Compound & System & Functional & Result \\
\hline
alpha-trisilicon tetranitride & substitutional Pt impurity at the Si site (Pt_Si), on the 6c site with 4 N neighbours at a mean 1.74 Å & HSE06 & nearest-neighbour Pt–N distance, charge state -1 1.98 angstrom; platinum displacement from the lattice site in the -1 charge state 0.39 angstrom; nearest-neighbour Pt–N distance, charge state -2 2.01 angstrom; platinum displacement from the lattice site in the -2 charge state 0.48 angstrom; nearest-neighbour Pt–N distance, charge state -3 2.03 angstrom; platinum displacement from the lattice site in the -3 charge state 0.61 angstrom \\
GaN (gallium mononitride) & Pt interstitial defect (Pt_i) & r2SCAN & nearest-neighbour Pt–N distance, charge state +4 2.07 angstrom; nearest-neighbour Pt–N distance, charge state +2 1.81 angstrom; nearest-neighbour Pt–N distance, charge state +1 1.91 angstrom; nearest-neighbour Pt–N distance, charge state 0 1.98 angstrom \\